Formula & System & Theory & Remark & Total Bader charge of the atoms that came from the gas (at the transition state) [e] & Total Bader charge of the atoms that came from the gas (with the products adsorbed) [e] \\
\hline
β-Si$_{3}$N$_{4}$(0001) with surface group densities of 6.0 nm⁻² for NH$_{2}$ and 6.0 nm⁻² for NH & etch step (*N)2SnF2 + HF(g) → (*N)SnF3···*NH (HF adding across the Sn-N back bond; once the site has reacted with 1 HF; Sn in place of the reacting Si atom; the site also has a dative bond to *NH2), lateral cell size: 1.50 nm² & r2SCAN+rVV10 & charges from the smooth valence density & -0.17 & -0.30 \\